{"formula": "anatase titanium dioxide", "case": "+1.6% (100) biaxial strain, out-of-plane dimension fixed", "expt.": "unstrained TiO2 (anatase, I41/amd): electron mass = 1 m_e (smallest effective mass, slightly oxygen-deficient)", "xc": "GFN1-xTB (tight binding)", "remark": "doubtful", "CBM effective mass [mₑ]": 1.11}
{"formula": "Ba2HfO6Pb", "sg": "Fm-3m", "case": "with the lattice vectors of Ba2PbTiO6", "xc": "PW91", "remark": "doubtful", "CBM effective mass [mₑ]": 0.38}
{"formula": "Ge4PbSe3Te2", "sg": "R3m", "case": "biaxial ε_∥ = +1.2%, (0001) plane", "xc": "optB88-vdW", "CBM effective mass [mₑ]": 0.23}
{"formula": "lead sulfite", "sg": "P21/m", "case": "biaxial ε_∥ = +1.5%, (010) plane", "xc": "GGA-PBEsol", "CBM effective mass [mₑ]": 0.64}
{"formula": "GaInO3", "sg": "R-3", "xc": "GGA-PBE", "CBM effective mass [mₑ]": 0.17}
{"formula": "O9Pb3Ti2Zr", "sg": "Cmmm", "xc": "PBE+U", "remark": "doubtful", "CBM effective mass [mₑ]": 0.75}
{"formula": "layered Li2MnO3", "sg": "C2/m", "case": "uniaxially strained by +1.6% along [010]", "xc": "PBE+U", "remark": "doubtful", "CBM effective mass [mₑ]": 2.79}
{"formula": "InO4ScZn", "sg": "R3m", "xc": "LDA+U", "CBM effective mass [mₑ]": 0.27}
{"formula": "CdF4Zn", "case": "two-dimensional crystal", "xc": "PBE+SOC", "CBM effective mass [mₑ]": 0.56}
{"formula": "InN4Sc2Y", "sg": "P4mm", "xc": "revPBE", "CBM effective mass [mₑ]": 0.29}
{"formula": "InNa5S4", "sg": "P21/m", "xc": "GGA-PBEsol", "CBM effective mass [mₑ]": 0.27}
{"formula": "MgZnSe2", "sg": "R3m", "xc": "GLLB-SC", "CBM effective mass [mₑ]": 0.16}
{"formula": "BrI2KSn", "sg": "Amm2", "xc": "GGA-PBEsol", "CBM effective mass [mₑ]": 0.11}
{"formula": "Pb2SnTiO6", "sg": "R3m", "xc": "LAK", "CBM effective mass [mₑ]": 1.10}
{"formula": "ScGa2AlO6", "sg": "R3", "xc": "GGA-PBE", "CBM effective mass [mₑ]": 0.37}
{"formula": "PtSe4Sn", "case": "two-dimensional crystal, with the lattice vectors of SnPtS4", "xc": "GGA-PBE", "CBM effective mass [mₑ]": 0.41}
{"formula": "GeN8Si5", "sg": "Pm", "case": "uniaxially strained by +1.2% along [010]", "xc": "GFN1-xTB (tight binding)", "CBM effective mass [mₑ]": 0.88}
{"formula": "Bi4IO4P", "sg": "C2/m", "xc": "PBE+D3", "remark": "doubtful: the gap is so narrow that the bands may be inverted", "CBM effective mass [mₑ]": 0.13}
{"formula": "magnesium tantalate", "sg": "P42/mnm", "case": "uniaxially strained by +1.6% along [001]", "xc": "GLLB-SC", "remark": "doubtful: the k-points may have missed a band edge, or a crossing of bands", "CBM effective mass [mₑ]": 1.68}
{"formula": "Al4As2PSb", "sg": "Pm", "xc": "GGA-PBE", "remark": "doubtful", "CBM effective mass [mₑ]": 0.21}
{"formula": "Mo2Se3Te", "sg": "P3m1", "case": "-0.5% biaxial strain in the (0001) plane", "xc": "r²SCAN", "CBM effective mass [mₑ]": 0.51}
{"formula": "zinc-blende cadmium telluride", "case": "under 4 GPa pressure", "expt.": "CdTe (F-43m) at ambient pressure: electron mass = 0.1 m_e (298 K)", "xc": "LDA", "CBM effective mass [mₑ]": 0.07}
{"formula": "BiNa2NbO6", "sg": "R-3", "xc": "revPBE", "CBM effective mass [mₑ]": 0.62}
{"formula": "BaHf2O6Sr", "sg": "Fm-3m", "xc": "r²SCAN", "remark": "doubtful: the cell's symmetry or starting geometry may have kept it from a lower structure", "CBM effective mass [mₑ]": 0.49}